{"compound": "BaCu2GeS4", "space_group": "#152", "method": "r2SCAN", "mean electron mass [m_e]": 0.25}
{"compound": "SrErAuSe3", "space_group": "#63", "system": "hydrogen in an interstitial position", "method": "r2SCAN+rVV10, against HSE06's band edges", "remark": "4f levels left out", "defect's deepest level, from the nearer band edge [eV]": 0.98, "defect's donor level, below the conduction-band bottom [eV]": 0.98, "defect's acceptor level, above the valence-band top [eV]": 1.03}
{"compound": "HfZr2N3", "space_group": "#164", "method": "r2SCAN", "volume [Å³/atom]": 11.9}
{"compound": "PbBr2", "space_group": "P-3m1", "system": "interstitial H", "method": "r2SCAN+rVV10, against HSE06's band edges", "defect's deepest level, from the nearer band edge [eV]": 1.39, "defect's donor level, below the conduction-band bottom [eV]": 1.39, "defect's acceptor level, above the valence-band top [eV]": 1.87, "formation energy of interstitial H⁺ at the valence-band top [eV]": -0.01}
{"compound": "BeZnGe2As4", "space_group": "#121", "system": "manganese atom occupying a germanium lattice site", "method": "r2SCAN, against HSE06's band edges", "defect's acceptor level, above the valence-band top [eV]": 0.27, "defect's deepest level, from the nearer band edge [eV]": 0.19}
{"compound": "Mg3HgCd8Te12", "space_group": "#1", "method": "r2SCAN with spin-orbit coupling", "spin splitting at the valence edge in r2SCAN [meV]": 0.000, "linear coefficient of the valence edge's spin splitting in r2SCAN [eV Å]": 0.03, "share of Rashba's pattern in the valence edge's spins in r2SCAN [%]": 0.00, "spin splitting at the conduction edge in r2SCAN [meV]": 0.000, "linear coefficient of the conduction edge's spin splitting in r2SCAN [eV Å]": 0.06}
{"compound": "Sc3InO2 (012) surface", "space_group": "#59", "method": "r2SCAN+rVV10", "surface energy [J/m2]": 1.37}
{"compound": "Ni2ZnSi2 (01-11) surface", "space_group": "#164", "system": "no spin", "method": "r2SCAN", "work function [eV]": 4.62}